formula & case & functional & remark & result \\
\hline
clean (110) facet of W & reaction HfCp2Cl2 → C10H9Cl2Hf* + H* (by C-H scission; HfCp2Cl2 = dichlorobis(cyclopentadienyl)hafnium) at a full inhibitor layer of butanethiol (bound by BuSH → C4H9* + S* + ½ H2; 2.7 per nm²), 1.48 nm² cell, gas at 10 Pa & transition-state theory on optB88-vdW//r2SCAN+rVV10 & not checked against measurements; assumes that the H is carried off; the inhibitors move aside, over an unknown barrier; with estimated vibrations & log10 of the net turnover frequency in s⁻¹ at 150 °C, neglecting competing reactions -9.1; log10 of the net turnover frequency in s⁻¹ at 250 °C, neglecting competing reactions -7.8; log10 of the net turnover frequency in s⁻¹ at 350 °C, neglecting competing reactions -6.8 \\
amorphous Al2O3 with 7.2 OH/nm² & reaction Hf(MeCp)2Me2 → Hf(MeCp)2Me* + Me* (Hf(MeCp)2Me2 = dimethylbis(methylcyclopentadienyl)hafnium), 2.22 nm² cell, gas at 10 Pa & transition-state theory on r2SCAN+rVV10 & this method missed its lab check on sticking probabilities; a lower path may exist; includes a surface proton's move; one patch of a glass that a learned potential made; the product can fall back, so it assumes a further step that takes 1 s; the slab has a lower form; with estimated vibrations & log10 of the net turnover frequency in s⁻¹ at 150 °C, neglecting competing reactions -11.5; log10 of the net turnover frequency in s⁻¹ at 250 °C, neglecting competing reactions -12.4; log10 of the net turnover frequency in s⁻¹ at 350 °C, neglecting competing reactions -13.0; log10 of the net turnover frequency in s⁻¹ at 450 °C, neglecting competing reactions -13.4 \\
bare Ru(0001) & reaction Ru(EtCp)2 → C14H17Ru* + H* (by C-H scission; Ru(EtCp)2 = bis(ethylcyclopentadienyl)ruthenium) at a full inhibitor layer of pentanenitrile (bound by BuCN → C5H8N* + ½ H2; 2.5 per nm²), 1.57 nm² cell, gas at 10 Pa & transition-state theory on r2SCAN+rVV10 & not checked against measurements; an unconfirmed saddle; assumes that the H is carried off; with estimated vibrations & log10 of the net turnover frequency in s⁻¹ at 150 °C, neglecting competing reactions 1.4; log10 of the net turnover frequency in s⁻¹ at 250 °C, neglecting competing reactions 0.8; log10 of the net turnover frequency in s⁻¹ at 350 °C, neglecting competing reactions 0.5 \\
a-Si3N4 slab terminated by NH2 (4.3 nm⁻²) and NH (4.3 nm⁻²) & reaction N-H* + Hf(MeCp)2Me(OMe) → N-Hf(MeCp)2Me* + MeOH (Hf(MeCp)2Me(OMe) = methoxo(methyl)bis(methylcyclopentadienyl)hafnium) at a full inhibitor layer of acetic acid (bound by AcOH + NH2* → C2H3O2* + NH3; 4.3 per nm²), less one molecule per cell,, 1.16 nm² cell, gas at 10 Pa & transition-state theory on ωB97M-V//r2SCAN+rVV10 & not checked against measurements; a spectator ligand has slipped on or left its metal; its edge-sharing tetrahedra may be unusually reactive; one patch of a glass that a learned potential made; the slab has a lower form; with estimated vibrations & log10 of the net turnover frequency in s⁻¹ at 150 °C, neglecting competing reactions -20.8; log10 of the net turnover frequency in s⁻¹ at 250 °C, neglecting competing reactions -17.8; log10 of the net turnover frequency in s⁻¹ at 350 °C, neglecting competing reactions -15.7 \\
amorphous SiO2 with 4.1 OH/nm² & reaction O-H* + Hf(OtBu)4 → O-Hf(OtBu)3* + tBuOH (Hf(OtBu)4 = tetrakis(tert-butoxo)hafnium) at a full inhibitor layer of bis(dimethylamino)dimethylsilane (bound by SiMe2(NMe2)2 + H* → SiC4H12N* + C2H7N; 2.1 per nm²), 1.45 nm² cell, gas at 10 Pa & transition-state theory on HSE06-D3(BJ)//r2SCAN+rVV10 & not checked against measurements; crowded by its periodic images; one patch of a glass that a learned potential made; the slab has a lower form; with estimated vibrations & log10 of the net turnover frequency in s⁻¹ at 150 °C, neglecting competing reactions -17.1; log10 of the net turnover frequency in s⁻¹ at 250 °C, neglecting competing reactions -15.0; log10 of the net turnover frequency in s⁻¹ at 350 °C, neglecting competing reactions -13.6 \\
clean (0001) facet of Co & reaction MoCl5 → MoCl4* + Cl* at a full inhibitor layer of 3-hexyne (bound by hexyne → C6H9* + ½ H2; 3.4 per nm²), less one molecule per cell,, 1.47 nm² cell, gas at 10 Pa & transition-state theory on rev-vdW-DF2//r2SCAN+rVV10 & not checked against measurements; its electronic state is in doubt; no saddle was found; the product can fall back, so it assumes a further step that takes 1 s; the products lie above the transition state; with estimated vibrations & log10 of the net turnover frequency in s⁻¹ at 250 °C, neglecting competing reactions 0.0; log10 of the net turnover frequency in s⁻¹ at 400 °C, neglecting competing reactions 0.0; log10 of the net turnover frequency in s⁻¹ at 550 °C, neglecting competing reactions -0.4 \\
pristine TiN(100) & reaction Mo(PhEt)2 → C16H19Mo* + H* (by C-H scission, on the surface's metal atoms; Mo(PhEt)2 = bis(ethylbenzene)molybdenum) at a full inhibitor layer of acetylacetone (enol) (bound by Hacac → C5H7O2* + ½ H2; 3.4 per nm²), less one molecule per cell,, 1.78 nm² cell, gas at 10 Pa & transition-state theory on optB88-vdW//r2SCAN+rVV10 & not checked against measurements; a product has no bond to the surface, and might desorb; assumes that the H is carried off; its electronic state is in doubt; with estimated vibrations & log10 of the net turnover frequency in s⁻¹ at 150 °C, neglecting competing reactions -14.6; log10 of the net turnover frequency in s⁻¹ at 250 °C, neglecting competing reactions -12.1; log10 of the net turnover frequency in s⁻¹ at 350 °C, neglecting competing reactions -10.5 \\
bare Cu(100) & reaction SiMe3(NMe2) → C5H14NSi* + H* (by C-H scission; SiMe3(NMe2) = (dimethylamino)trimethylsilane), 1.01 nm² cell, gas at 10 Pa & transition-state theory on optB88-vdW//r2SCAN+rVV10 & r2SCAN+rVV10 missed its lab check on sticking probabilities; assumes that the H is carried off & log10 of the net turnover frequency in s⁻¹ at 150 °C, neglecting competing reactions -5.6; log10 of the net turnover frequency in s⁻¹ at 250 °C, neglecting competing reactions -4.8; log10 of the net turnover frequency in s⁻¹ at 350 °C, neglecting competing reactions -4.3; log10 of the net turnover frequency in s⁻¹ at 450 °C, neglecting competing reactions -3.9 \\
amorphous HfO2 with 6.7 OH/nm² & reaction [C4H4N]* + HfCl4 → Cl* + [C4H4N]HfCl3 at a full inhibitor layer of pyrrole (bound by pyrrole + OH* → C4H4N* + H2O; 3.3 per nm²), 1.19 nm² cell, gas at 10 Pa & transition-state theory on rev-vdW-DF2//r2SCAN+rVV10 & not checked against measurements; from a constrained structure, not a true saddle; in the adsorbed product the ligand only bridges to the surface; one patch of a glass that a learned potential made; other bonds change too; the products lie above the transition state; with estimated vibrations & log10 of the net turnover frequency in s⁻¹ at 150 °C, neglecting competing reactions 2.0; log10 of the net turnover frequency in s⁻¹ at 250 °C, neglecting competing reactions 1.4; log10 of the net turnover frequency in s⁻¹ at 350 °C, neglecting competing reactions 1.0 \\
amorphous TiO2 with 4.1 OH per nm² & reaction [C4H9S]* + Ti(NMe2)4 → NMe2* + [C4H9S]Ti(NMe2)3 (Ti(NMe2)4 = tetrakis(dimethylamido)titanium) at a full inhibitor layer of butanethiol (bound by BuSH + OH* → C4H9S* + H2O; 2.7 per nm²), 1.46 nm² cell, gas at 10 Pa & transition-state theory on HSE06-D3(BJ)//r2SCAN+rVV10 & not checked against measurements; in the adsorbed product the ligand only bridges to the surface; no saddle was found; one patch of a glass that a learned potential made; the products lie above the transition state; with estimated vibrations & log10 of the net turnover frequency in s⁻¹ at 150 °C, neglecting competing reactions -0.7; log10 of the net turnover frequency in s⁻¹ at 250 °C, neglecting competing reactions 0.1; log10 of the net turnover frequency in s⁻¹ at 350 °C, neglecting competing reactions 0.6 \\
clean (110) facet of Mo & reaction [C6H17N2Si]* + Mo(CO)6 → [C6H17N2Si]Mo(CO)5* + CO at a full inhibitor layer of bis(dimethylamino)dimethylsilane (bound by SiMe2(NMe2)2 → SiC6H17N2* + ½ H2; 2.0 per nm²), 1.54 nm² cell, gas at 10 Pa & transition-state theory on rev-vdW-DF2//r2SCAN+rVV10 & not checked against measurements; an unconfirmed saddle; other bonds change too; with estimated vibrations & log10 of the net turnover frequency in s⁻¹ at 150 °C, neglecting competing reactions -21.9; log10 of the net turnover frequency in s⁻¹ at 250 °C, neglecting competing reactions -18.2; log10 of the net turnover frequency in s⁻¹ at 350 °C, neglecting competing reactions -15.6 \\
AlN(0001), with NH2 on three in four of the top Al atoms and NH3 on the rest & reaction Ru(acac)2(CO)2 → Ru(acac)2(CO)* + CO (Ru(acac)2(CO)2 = bis(acetylacetonato)dicarbonylruthenium), 1.00 nm² cell, gas at 10 Pa & transition-state theory on HSE06-D3(BJ)//r2SCAN+rVV10 & r2SCAN+rVV10 missed its lab check on sticking probabilities; crowded by its periodic images; the polar slab has an unscreened field; with estimated vibrations & log10 of the net turnover frequency in s⁻¹ at 150 °C, neglecting competing reactions -18.4; log10 of the net turnover frequency in s⁻¹ at 250 °C, neglecting competing reactions -15.7; log10 of the net turnover frequency in s⁻¹ at 350 °C, neglecting competing reactions -13.9; log10 of the net turnover frequency in s⁻¹ at 450 °C, neglecting competing reactions -12.5 \\
clean (111) facet of Pt & reaction Ru(tmm)(CO)3 → Ru(tmm)(CO)2* + CO* (Ru(tmm)(CO)3 = tricarbonyl(trimethylenemethane)ruthenium) at a full inhibitor layer of ethanol (bound by EtOH → C2H5O* + ½ H2; 4.2 per nm²), less one molecule per cell,, 1.67 nm² cell, gas at 10 Pa & transition-state theory on optB88-vdW//r2SCAN+rVV10 & not checked against measurements; from a constrained structure, not a true saddle; the product can fall back, so it assumes a further step that takes 1 s; the top may be a constrained point on the way into the layer; with estimated vibrations & log10 of the net turnover frequency in s⁻¹ at 150 °C, neglecting competing reactions -11.8; log10 of the net turnover frequency in s⁻¹ at 250 °C, neglecting competing reactions -12.1; log10 of the net turnover frequency in s⁻¹ at 350 °C, neglecting competing reactions -12.3 \\
amorphous Ta2O5 with 4.7 OH/nm² & reaction O-H* + Hf(NMe2)4 → O-Hf(NMe2)3* + HNMe2 (Hf(NMe2)4 = tetrakis(dimethylamido)hafnium) at a full inhibitor layer of butanethiol (bound by BuSH + OH* → C4H9S* + H2O; 3.1 per nm²), 1.27 nm² cell, gas at 10 Pa & transition-state theory on optB88-vdW//r2SCAN+rVV10 & not checked against measurements; from a constrained structure, not a true saddle; one patch of a glass that a learned potential made; the slab has a lower form; with estimated vibrations & log10 of the net turnover frequency in s⁻¹ at 150 °C, neglecting competing reactions 0.6; log10 of the net turnover frequency in s⁻¹ at 250 °C, neglecting competing reactions -0.8; log10 of the net turnover frequency in s⁻¹ at 350 °C, neglecting competing reactions -1.8 \\